| Compound | Space group | System | Method | Remark | Result |
|---|---|---|---|---|---|
| hcp aluminum | P6_3/mmc | - | r2SCAN | - | density of states N(E) averaged over approximately E_F ± 0.4 eV 0.384 states/eV per atom |
| WSiGe | Pmmn | Zr substituting for W (next to 4 Ge and 6 Si), 25% Zr | rSCAN | - | density of states N(E) averaged over approximately E_F ± 0.4 eV 0.233 states/eV per atom |
| ZrTi3Si8 | Amm2 | V_Ti^0 center (site 2 of 2), 36-atom cell | rev-vdW-DF2 | - | density of states N(E) averaged over approximately E_F ± 0.4 eV 0.264 states/eV per atom |
| PdNi5Al6 | C2/m | - | PBEsol | - | density of states N(E) averaged over approximately E_F ± 0.4 eV 0.409 states/eV per atom |
| VFeCoSi | F-43m | - | MS2 | - | density of states N(E) averaged over approximately E_F ± 0.4 eV 0.336 states/eV per atom; near-E_F spin polarization 90.29 %; largest atomic spin magnetic moment 1.102 μB |
| SrAu2 | P6/mmm | Au_i^0 center, 36-atom cell | PBE | - | density of states N(E) averaged over approximately E_F ± 0.4 eV 0.321 states/eV per atom |
| MoRu5 | P-6m2 | Co_Ru center (site 3 of 3), 20% Co | LDA | - | density of states N(E) averaged over approximately E_F ± 0.4 eV 0.994 states/eV per atom; near-E_F spin polarization -0.84 %; net spin magnetization integrated over the cell 1.191 μB |
| HfPtS2Te2 | Pm | Se_S center (next to 1 Hf and 2 Pt), 1 in 8 | rev-vdW-DF2 | - | density of states N(E) averaged over approximately E_F ± 0.4 eV 0.241 states/eV per atom |
| AlB2-type TaB2 | P6/mmm | Hf substituting for Ta, under +0.75% of biaxial strain in the (0001) plane, 1 in 8 | PBE | - | density of states N(E) averaged over approximately E_F ± 0.4 eV 0.313 states/eV per atom |
| TaNbCo4 | F-43m | - | AM05 | - | density of states N(E) averaged over approximately E_F ± 0.4 eV 1.457 states/eV per atom; near-E_F spin polarization -5.58 %; largest atomic spin magnetic moment 0.208 μB |
| Hf5Al2C3 | R-3m | - | PBE | - | density of states N(E) averaged over approximately E_F ± 0.4 eV 0.293 states/eV per atom |
| Nb3B2 | P4/mbm | W_Nb center (6-fold site), 1 in 18 | LDA | - | density of states N(E) averaged over approximately E_F ± 0.4 eV 0.310 states/eV per atom |
| SnPtSe4 | P-3m1 | - | PBE+D3(BJ) | - | density of states N(E) averaged over approximately E_F ± 0.4 eV 0.214 states/eV per atom |
| SnGe15 | Cm | P substituting for Ge (site 9 of 15), 1 in 30 | r2SCAN | doubtful | density of states N(E) averaged over approximately E_F ± 0.4 eV 0.129 states/eV per atom |
| rock-salt hafnium monocarbide | - | - | PW91 | doubtful | density of states N(E) averaged over approximately E_F ± 0.4 eV 0.139 states/eV per atom |
| Y2AsBr3 | P4/mmm | - | LDA | - | density of states N(E) averaged over approximately E_F ± 0.4 eV 0.261 states/eV per atom |